* *CHCF2 → *CCF2 + *H over Ir(111): harmonic transition-state theory on optB88-vdW//rev-vdW-DF2 (remark: the same calculation in rev-vdW-DF2 missed its lab check on barriers) log10 k_fwd (s⁻¹) at 200 °C 8.5, log10 k_fwd (s⁻¹) at 300 °C 9.3, log10 k_fwd (s⁻¹) at 400 °C 9.9, log10 of the reverse rate coefficient in s⁻¹ per surface site at 300 °C, for unit coverages of the reacting species 7.5
* gaseous BH2(NMe3), name: dihydrido(trimethylamine)boron: PBE0-D3(BJ)//ωB97X-D3(BJ) (remark: not checked against measurements) vertical ionization energy 5.81 eV, adiabatic ionisation energy 5.25 eV
* amorphous InGaZnO_x (In/Ga/Zn molar ratio 3/2/1), In atom (bonded to 5 O; 2.49 Å from the defect) at interstitial H (charge -1; as H on metal; nearest metals Ga at 1.8 Å, In at 2.0 Å, Zn at 2.4 Å, In at 2.5 Å and Ga at 2.8 Å): DFT-r2SCAN (remark: such values missed their lab check, which had only other elements; a learned potential made the glass; usually not the lowest form at this charge; includes a lasting rearrangement of the glass) ¹¹⁵In quadrupole coupling C_Q (eQV_zz/h) 144 MHz, EFG tensor asymmetry 0.57
* monoclinic ZrO2, V_Zr defect, charge -1, spin 1/2, about C1 symmetry, nucleus: Zr with 7 O at 1.92 to 2.75 Å, 2.75 Å from the atom with the most spin: DD-PBE0 on HSE06 geometries (remark: the state is in doubt) ⁹¹Zr quadrupole coupling constant CQ -65.4 MHz, Voronoi spin population of the atom -0.004 electrons
* clean NiSi(010) (Pnma setting, b the shortest axis), Cl atom (bonded to Si of the surface) of adsorbed atomic Cl, coverage 0.89 per nm²: r²SCAN ΔSCF on r²SCAN+rVV10 geometries (remark: its lab check passed, but had no case like this; the thin slab distorts; the surface is metastable, as it has a lower form) Cl 2p3/2 core-electron binding energy (CEBE) from EF on a scale anchored to one measured line 198.66 eV
* amorphous Si3N4 with 4.3 NH2 and 4.3 NH per nm², tricarbonyl(trimethylenemethane)ruthenium adsorbed on a full inhibitor layer of butyltrihydroxysilane (bound by Si(nBu)(OH)3 + NH2* → SiC4H11O3* + NH3; 3.4 per nm²), 1.16 nm² cell: transition-state theory on ωB97M-V//r²SCAN+rVV10 (remark: not checked against measurements; one patch of a glass that a learned potential made; the slab has a lower form; with estimated vibrations) log10(k_des/s⁻¹) for molecular desorption at 150 °C 11.5, log10(k_des/s⁻¹) for molecular desorption at 250 °C 12.7
* the reaction CCHCH2CHCCH2CH2CHO* + O* → CCHCH2CCCH2CH2CHO* + OH* on Ru(0001): harmonic transition-state theory on RPBE//rev-vdW-DF2 log10 of the forward rate constant in s⁻¹ at 200 °C, per site at unit coverages 0.5, log10 of the forward rate constant in s⁻¹ at 300 °C, per site at unit coverages 2.7, log10 of the forward rate constant in s⁻¹ at 400 °C, per site at unit coverages 4.3, log10 of the reverse rate coefficient in s⁻¹ per surface site at 300 °C, for unit coverages of the reacting species 2.0
* clean Mo(110), reaction HfCl4 → HfCl4* (between the inhibitors) at a full inhibitor layer of trimethoxy(propyl)silane (bound by Si(nPr)(OMe)3 → SiC5H13O2* + CH2O* + ½ H2; 2.0 per nm²), 1.54 nm² cell: optB88-vdW//r²SCAN+rVV10 (remark: not checked against measurements; the inhibitors move aside, over an unknown barrier; the top may be a constrained point on the way into the layer) ΔETS (vs. separated reactants) -0.02 eV, ΔE‡ (from the adsorbed state) 0.60 eV